First-principles data

## (101)-oriented α-cristobalite SiO₂ with a single-silanol surface concentration of 4.9 × 10¹⁴ cm⁻², surface O atom (bonded to Si, and to Sb of the adsorbate; 0.3 Å below the adsorbate-free surface's top heavy atom) beside the adsorbed product of the step O-Sb(NMe2)2* + H → O-Sb(NMe2)* + HNMe2 (earlier: Sb(NMe2)3 binds at O-H and loses NMe2 as HNMe2), θ = 0.61 nm⁻²
r2SCAN+rVV10 results
remark: the product may have lower forms
internuclear distance of the oxygen-silicon bond: 1.61 Å
distance from surface O to the bonded Sb atom of the adsorbate: 2.01 Å